First-principles data

AlOs6Si in P4/mmm; HSE06; calculated band gap 0.00 eV
PbZnSSe in P63mc; r²SCAN+rVV10; volume 25.2 Å³ per atom